* double perovskite IrCuSr₂O₆: r2SCAN formation enthalpy -1.82 eV atom⁻¹
* magnesium cadmium sulfide Mg₃CdS₄ (space group No. 215): r2SCAN net magnetization 0.00 μB/atom
* Ta3Zn3N (space group Fd-3m), (111) surface: r2SCAN surface energy γ 2.20 J/m^2
* Hg2GeSiAs4 (space group I-4): r2SCAN shear modulus of elasticity 33 GPa, modulus of elasticity 84 GPa